Computed values

According to HSE, the (001) facet of TiZrMgO$_5$ (C2/m) (10.2-Å-thick slab) has a calculated minimum vertical band gap of 3.742 eV.

At the HSE level, the (110) facet of AuSr$_2$Sb (Fm$\bar{3}$m) (5.5-Å-thick slab) shows an ionization potential of 3.2 eV.

According to DFT-LDA, Cd$_{In}$ in chalcopyrite silver indium telluride (1 out of 8) (remark: doubtful: it includes the strain energy of another functional's geometry) has a ΔE$_{sub}$ of 0.5 eV.

At the rVV10 level, a sheet of WSTe (Imm2) (2 layers) shows an electron affinity (EA) of 3.9 eV.